{"formula": "Ba₂CaSbBr₂Cl", "sg": "P4/mmm", "xc": "DFT-r2SCAN", "lowest optical phonon at the zone centre (negative if imaginary) [cm⁻¹]": -59.99}